Simulation summary

Li4AgAuF10 (space group Amm2); PBE (remark: doubtful: the cell and its end members may not have kept one structure); enthalpy of mixing ΔH_mix from the Cmcm end members Li2AgF5 and Li2AuF5: 1.001 meV per atom